Calculated properties

* amorphous InGaZnO4 of low density (5.24 g/cm³), Zn atom (bonded to 4 O; 3.83 Å from the defect) at an O vacancy holding one H (charge -1; as H on metal; the missing O was bonded to 1 Ga and 2 Zn; nearest metals Zn at 1.6 Å, Ga at 1.7 Å, Zn at 2.1 Å, Zn at 2.8 Å and Zn at 3.7 Å): HSE06 on r²SCAN geometries (remark: such values missed their lab check; a learned potential made the glass; it may ionize in a larger cell; metals trap two of the electrons, and in HSE06 such forms are almost never as stable as charge +1) quadrupole coupling C_Q of ⁶⁷Zn 22.0 MHz